Simulation summary

compound	symmetry	system	functional	remark	isotropic ²⁷Al HFCC [MHz]	²⁷Al anisotropic hyperfine constant b (A∥ = a + 2b) [MHz]
AlN	-	$\mathrm{Zn_{Al}}$–$\mathrm{H_{i}}$, charge -1, spin 1/2, about Cs symmetry, nucleus: Al with 4 N at 1.87 to 1.90 Å, 4.0 Å from the atom with the most spin	PBEsol on HSE06 geometries	this charge is never the stable one; the isotropic part lacks core polarization	32.1	2.49
α-Al$_{2}$O$_{3}$	R$\bar{3}$c, no. 167	$\mathrm{La_{Al}}$–$\mathrm{V_{O}}$, charge -1, spin 1/2, about C1 symmetry, nucleus: Al with 5 O at 1.82 to 2.06 Å, 2.76 Å from the atom with the most spin	HSE	the isotropic part lacks core polarization	643	28.1